formula & symmetry & system & functional & maximum change in position of a host atom [angstrom] \\
\hline
CsTe₂O₆ & No. 227 & neutral Xe interstitial defect (Xeᵢ), 36-atom cell & r2SCAN & 2.285 \\
Zr6Pb2O & P4/mnc & neutral O interstitial, 36-atom cell & r2SCAN & 0.442 \\
monoclinic stannous fluoride & - & neutral H interstitial defect (Hᵢ), 48-atom cell & PBEsol & 0.583 \\
Sr₃Al₂SnO₉ & No. 164 & neutral H interstitial defect (Hᵢ), 45-atom cell & r2SCAN & 0.172 \\
CaBiBS₄ & No. 2 & neutral Ca self-interstitial (Caᵢ), 28-atom cell & r2SCAN+D3(BJ) & 2.231 \\
Ti6N2O & P-31m & neutral Ti interstitial, 27-atom cell & r2SCAN & 1.994 \\
ordered Ta₀.₅Nb₀.₅W₃ & No. 65 & neutral C interstitial defect (Cᵢ), 32-atom cell & r2SCAN & 0.326 \\
scheelite-type YVO4 & I41/a & neutral O interstitial, 24-atom cell & r2SCAN & 0.581 \\
YB2C2 & P4/mbm & neutral B interstitial, 40-atom cell & r2SCAN & 0.170 \\
CrVP₂O₈F₂ & No. 2 & neutral O monovacancy (v_O) (site 1 of 4), 28-atom cell & PBEsol & 1.047 \\
Y₂Sc₂GaN₅ & No. 160 & neutral N self-interstitial (Nᵢ), 30-atom cell & r2SCAN & 0.659 \\
CaCuSn & No. 62 & neutral Ca self-interstitial (Caᵢ), 24-atom cell & r2SCAN & 1.352 \\
Sc₈AgGa₂ & No. 12 & neutral Sc monovacancy (V_Sc) (13-fold site), 33-atom cell & PBEsol & 2.804 \\
Y₆Sb₅Se & No. 12 & neutral N interstitial defect (Nᵢ), 36-atom cell & r2SCAN & 0.492 \\
Mg₂Zr₄CN & No. 164 & neutral Mg self-interstitial (Mgᵢ), 32-atom cell & r2SCAN & 0.928 \\
Ta₂VMoC₂ & No. 156 & neutral Mo self-interstitial (Moᵢ), 24-atom cell & r2SCAN & 2.017 \\
In₂GaAl₃As₆ & No. 156 & neutral As self-interstitial (Asᵢ), 36-atom cell & r2SCAN & 1.168 \\
Al2NP & Pmn21 & neutral P-on-Al antisite (4-fold site), 32-atom cell & r2SCAN & 0.476 \\
Si₁₁C & No. 25 & neutral Si self-interstitial (Siᵢ), 48-atom cell & PBEsol & 1.083 \\
NbTi₂Si₂C₅ & No. 156 & neutral Nb self-interstitial (Nbᵢ), 30-atom cell & r2SCAN & 1.869 \\
Mg3Zn5S8 & P3m1 & neutral S interstitial, 48-atom cell & r2SCAN & 1.231 \\
Na6OTe2 & P-3m1 & neutral O interstitial, 27-atom cell & r2SCAN & 0.369 \\
LaAg3Sb2 & P-3m1 & neutral La interstitial, 36-atom cell & r2SCAN & 0.962 \\
Nb₂Ru & No. 139 & neutral N interstitial defect (Nᵢ), 27-atom cell & r2SCAN & 0.392 \\